Compound	Case	Functional	Remark	0 K thermochemical threshold energy [eV]
CH3⁻ + O dissociation channel of electron attachment to an isolated OCH3 molecule	parent molecule: methoxy radical	r2SCAN-D4//ωB97X-D3(BJ)	not checked against measurements	4.02
the gas-phase dissociative ionization e⁻ + Si(SiH3)2 → Si(SiH3)⁺ + SiH3 + 2 e⁻	-	CCSD(T)//ωB97X-D3(BJ)	not checked against measurements	10.31
the gas-phase dissociative electron attachment e⁻ + SiMe2(NEtMe) → SiMe2 + NEtMe⁻	-	ωB97M-V//ωB97X-D3(BJ)	not checked against measurements	2.17
gas-phase dissociative ionization e⁻ + Cu(acac)(SMe2) → Cu(acac)⁺ + Me2S + 2 e⁻	acac: acetylacetonato	r2SCAN-D4//ωB97X-D3(BJ)	not checked against measurements; the double hybrid and the other functionals disagree	8.82
the gas-phase dissociative ionization e⁻ + MgCl(NEt2) → MgCl + NEt2⁺ (rearranged) + 2 e⁻	-	PBE0-D3(BJ)//ωB97X-D3(BJ)	not checked against measurements	7.99
the gas-phase dissociative electron attachment e⁻ + Mo(O)MeCl → Mo(O)Me + Cl⁻	-	CCSD(T)//ωB97X-D3(BJ)	not checked against measurements; some of this molecule's thresholds have a large triples correction	1.13
the gas-phase dissociative ionization e⁻ + Sn(O)Me → SnO⁺ + CH3 + 2 e⁻	-	B2GP-PLYP-D3(BJ)//ωB97X-D3(BJ)	not checked against measurements	9.96
gas-phase ion-pair dissociation e⁻ + Zr(O)H2 → Zr(O)H⁺ + H⁻ + e⁻	-	PBE0-D3(BJ)//ωB97X-D3(BJ)	not checked against measurements	9.30
gas-phase dissociative ionization e⁻ + MgH(NEtMe) → MgH + NEtMe⁺ (rearranged) + 2 e⁻	-	PBE0-D3(BJ)//ωB97X-D3(BJ)	not checked against measurements	8.04
gas-phase dissociative ionization e⁻ + SeHPh → SePh + H⁺ + 2 e⁻	-	CCSD(T)//ωB97X-D3(BJ)	not checked against measurements	16.67
dissociative electron attachment to gas-phase Ga(O2CH)2 yielding rearranged Ga(O2CH)⁻ and O2CH	-	ωB97M-V//ωB97X-D3(BJ)	not checked against measurements	2.26
gas-phase ion-pair formation e⁻ + SiMe3(NH2) → SiMe3⁺ + NH2⁻ + e⁻	-	PBE0-D3(BJ)//ωB97X-D3(BJ)	not checked against measurements	10.13
ReO3⁻ + F dissociation channel of electron attachment to an isolated ReO3F molecule	-	B2GP-PLYP-D3(BJ)//ωB97X-D3(BJ)	not checked against measurements	2.15
the gas-phase ion-pair formation e⁻ + CoBr → Co⁺ + Br⁻ + e⁻	-	ωB97M-V//ωB97X-D3(BJ)	not checked against measurements; the double hybrid and the other functionals disagree	7.59
gas-phase dissociative electron attachment e⁻ + CH2tBu → CH3C(CH)(CH3)2⁻ + H	parent molecule: neopentyl radical	r2SCAN-D4//ωB97X-D3(BJ)	not checked against measurements	3.93
gas-phase dissociative electron attachment e⁻ + AlF3(OMe2) → AlF3⁻ + Me2O	-	PBE0-D3(BJ)//ωB97X-D3(BJ)	not checked against measurements	0.41
dissociative electron capture by gaseous CH3OO to give OCH3 + O⁻	parent molecule: methylperoxyl radical	PBE0-D3(BJ)//ωB97X-D3(BJ)	not checked against measurements	1.23
gas-phase ion-pair dissociation e⁻ + TiOI2 → TiOI⁺ + I⁻ + e⁻	-	r2SCAN-D4//ωB97X-D3(BJ)	not checked against measurements	7.92
the gas-phase dissociative ionization e⁻ + SnH3F → SnH2F + H⁺ + 2 e⁻	-	B2GP-PLYP-D3(BJ)//ωB97X-D3(BJ)	not checked against measurements	16.69
process RuF2Cl(g) + e⁻ → RuF2(g) + Cl⁺(g) + 2e⁻	-	ωB97M-V//ωB97X-D3(BJ)	not checked against measurements	15.41
process GeH2F(g) + e⁻ → GeHF(g) + H⁺(g) + 2e⁻	-	r2SCAN-D4//ωB97X-D3(BJ)	not checked against measurements	15.60
TaCl5⁻ formation through loss of neutral CO in DEA to gaseous TaCl5(CO)	-	r2SCAN-D4//ωB97X-D3(BJ)	not checked against measurements	-1.89
the gas-phase ion-pair formation e⁻ + RuI(CO) → Ru(CO)⁺ + I⁻ + e⁻	-	CCSD(T)//ωB97X-D3(BJ)	not checked against measurements; a ground state's spin is unsure	7.10
the gas-phase dissociative ionization e⁻ + SbMe2 → SbMe⁺ + CH3 + 2 e⁻	-	B2GP-PLYP-D3(BJ)//ωB97X-D3(BJ)	not checked against measurements	10.11